Calculated properties

compound  system  method  result
first intermediate in the aqueous cleavage of the Si-O bond of Si(NH2)2(OH)-OSiH3 (a cluster model of silicon oxynitride) by acid hydrolysis with H3O⁺  3 further explicit waters, etchant at 1 mol/L, associative path; at this point: adduct  B3LYP-D4/C-PCM  internuclear distance of the scissile Si–O bond to the leaving group 1.647 Å
the intermediate in the aqueous cleavage of the Si-O bond of Si(OH)3-OH by NH2O⁻  3 further explicit waters, etchant at 1 mol/L, associative path; at this point: adduct  B3LYP-D4/C-PCM  internuclear distance of the scissile Si–O bond to the leaving group 1.743 Å
intermediate in the aqueous cleavage of the Si-O bond of Si(CH3)-O at a corner of the cage Si4O6, whose other corners bear H (a cluster model of a low-k organosilicate) by H3PO4  3 further explicit waters, etchant at 1 mol/L, associative path; at this point: adduct  B3LYP-D4/C-PCM  internuclear distance of the scissile Si–O bond to the leaving group 1.709 Å
aqueous Si(OSiH3)F2-OSiH3  before any attack on the bond shown by the dash  B3LYP-D4/C-PCM  internuclear distance of the scissile Si–O bond to the leaving group 1.590 Å
intermediate state in Si-O bond cleavage by F⁻(aq) in SiO₂ modeled as the cluster Si(OH)₃-OSiH₃  1 further explicit water, etchant at 1 mol/L, associative path; at this point: adduct  B3LYP-D4/C-PCM  internuclear distance of the scissile Si–O bond to the leaving group 1.746 Å; Si–F bond distance (new bond) 1.771 Å; angle subtended at the central atom by the added group and the leaving group 180 °
second transition state in the aqueous cleavage of the Si-O bond of Si(OH)3-OB(OH)3⁻ (a cluster model of borosilicate glass) by HF  3 further explicit waters, etchant at 1 mol/L, associative path; at this point: Si-O breaks  B3LYP-D4/C-PCM  internuclear distance of the scissile Si–O bond to the leaving group 2.215 Å; absolute value of the imaginary frequency 153 cm^-1
second transition state in the aqueous cleavage of the Si-O bond of SiH(OSiH3)2-OSiH3 (a cluster model of hydrogen silsesquioxane) by water (helped by H3PO4)  3 further explicit waters, etchant at 1 mol/L, associative path; at this point: Si-O breaks and 2 H transfers  B3LYP-D4/C-PCM  internuclear distance of the scissile Si–O bond to the leaving group 1.835 Å; absolute value of the imaginary frequency 456 cm^-1
second intermediate in the aqueous cleavage of the Si-O bond of SiF3-OSi(OH)2F (a cluster model of SiO2) by HF with H3O⁺  3 further explicit waters, etchant at 1 mol/L, its parts already together, associative path; at this point: adduct  B3LYP-D4/C-PCM  internuclear distance of the scissile Si–O bond to the leaving group 1.706 Å
second intermediate in the aqueous cleavage of the Si-O bond of SiF3-OSiH3 (a cluster model of SiO2) by two HF  3 further explicit waters, etchant at 1 mol/L, its parts already together, associative path; at this point: adduct  B3LYP-D4/C-PCM  internuclear distance of the scissile Si–O bond to the leaving group 1.911 Å
first transition state in the aqueous cleavage of the Si-O bond of Si(CH3)2(OH)-OSi(OH)3 (a cluster model of a low-k organosilicate) by OH⁻  3 further explicit waters, etchant at 1 mol/L, associative path; at this point: Si-O forms  B3LYP-D4/C-PCM  internuclear distance of the scissile Si–O bond to the leaving group 1.654 Å; absolute value of the imaginary frequency 156 cm^-1; length of the partially formed Si-O bond 2.387 Å; ∠(forming bond, bond to LG) 79 °
the third transition state in the aqueous cleavage of the Si-O bond of Si(OSiH3)2F-OSiH3 (a cluster model of SiO2) by HF with acetic acid  3 further explicit waters, etchant at 1 mol/L, its parts already together, associative path; at this point: Si-O breaks  B3LYP-D4/C-PCM  internuclear distance of the scissile Si–O bond to the leaving group 2.271 Å; absolute value of the imaginary frequency 146 cm^-1
second intermediate in the aqueous cleavage of the Si-O bond of Si(OSi(OH)3)2F-OSi(OH)3 (a cluster model of SiO2) by acid hydrolysis with H3O⁺  3 further explicit waters, etchant at 1 mol/L, associative path; at this point: adduct  B3LYP-D4/C-PCM  internuclear distance of the scissile Si–O bond to the leaving group 1.902 Å
intermediate species in Si–O bond rupture via H₃PO₄ attack on Si(OH)₃-OSiF₃ (a molecular model of SiO₂) in aqueous medium  3 further explicit waters, etchant at 1 mol/L, associative path; at this point: adduct  B3LYP-D4/C-PCM  internuclear distance of the scissile Si–O bond to the leaving group 1.778 Å
the third intermediate in the aqueous cleavage of the Si-O bond of Si(OH)3-OAl(OH)3⁻ (a cluster model of a silicate of Al) by HF with H3O⁺  3 further explicit waters, etchant at 1 mol/L, its parts already together, associative path; at this point: adduct  B3LYP-D4/C-PCM  internuclear distance of the scissile Si–O bond to the leaving group 1.826 Å; Si–F bond distance (new bond) 1.698 Å; angle subtended at the central atom by the added group and the leaving group 174 °
transition state of the gas-phase ligand exchange Rh(acac)(cod) + SiH2Cl2 → Rh(cod)Cl + SiH2ClOC(CH3)(CHC(CH3)(O))  singlet path; acac: acetylacetonate, cod: 1,5-cyclooctadiene  ωB97X-D3(BJ)  r_Si–O (forming bond) 1.79 Å; MBO of the forming Si–O bond 0.70
second transition state in the aqueous cleavage of the Si-O bond of Si(CH3)(OH)2-OSiH3 (a cluster model of a low-k organosilicate) by H2SO4  3 further explicit waters, etchant at 1 mol/L, its parts already together, associative path; at this point: Si-O breaks and H transfer  B3LYP-D4/C-PCM  internuclear distance of the scissile Si–O bond to the leaving group 1.864 Å; absolute value of the imaginary frequency 523 cm^-1